Simulation summary

At the PBE+D3(BJ) level, an iodine-on-sulfur substitution (I_{S}) in MoVS2Se2 [P-6m2, hexagonal] (1 in every 8 substituted) shows a total spin magnetic moment of the cell of 0.000 Bohr magnetons and a largest single-site spin moment (m_max) of 0.000 Bohr magnetons.
At the r²SCAN level, a neutral rhodium interstitial (Rh_{i}) in fcc metallic rhodium (27-atom host supercell) shows a N(E) within ~0.4 eV of E_F of 1.277 states/eV per atom.
At the GGA-PBEsol level, LaCuSi (lanthanum copper silicide) [P63/mmc, hexagonal] shows a N(E) within ~0.4 eV of E_F of 0.619 states/eV per atom.
At the GGA-PBEsol level, As substituting for Si in ThCo2Si2 [I4/mmm] (1 in 10) shows a N(E) within ~0.4 eV of E_F of 0.731 states/eV per atom, a total spin magnetic moment of the cell of 5.478 Bohr magnetons and a largest single-site spin moment (m_max) of 0.603 Bohr magnetons.